With MACE-MPA-0 (machine-learned potential), we obtain for TiHf3Mo2C3 in No. 156 a formation energy per atom of -0.5 eV atom⁻¹.
Calculations on MgCdZnSe2S in No. 5 with PBEsol yield a formation energy per atom of -0.8 eV atom⁻¹.
Calculations on SrCdSi in No. 194 with optB86b-vdW yield a formation energy per atom of -0.4 eV atom⁻¹.
With rev-vdW-DF2, we obtain for HgSn2ZnSe4 in No. 12 (remark: doubtful: it includes the strain energy of another functional's geometry) a formation energy per atom of -0.3 eV atom⁻¹.
Calculations on LaLu4AgS8 in No. 160 with LAK (remark: doubtful: it includes the strain energy of another functional's geometry) yield a formation energy per atom of -2.1 eV atom⁻¹.
With MS1, we obtain for MnPtBr6 in No. 148 (remark: doubtful: it includes the strain energy of another functional's geometry) a formation energy per atom of -0.5 eV atom⁻¹.
With PBEsol, we obtain for Gd3Sc3TeO12 in No. 146 a formation energy per atom of -3.1 eV atom⁻¹.
Calculations on Y3GaSe2 in No. 71 with PBEsol yield a formation energy per atom of -1.5 eV atom⁻¹.
With MACE-MPA-0 (machine-learned potential), we obtain for InSbTe3 in No. 11 a formation energy per atom of -0.2 eV atom⁻¹.
With r2SCAN, we obtain for Pt3Pd3Ge2Si in No. 174 a formation energy per atom of -0.6 eV atom⁻¹.
With r2SCAN, we obtain for AsVO4 in No. 141 a formation energy per atom of -1.7 eV atom⁻¹.
Calculations on V6WSn in No. 200 with PET-OMat-S (machine-learned potential) yield a formation energy per atom of 0.0 eV atom⁻¹.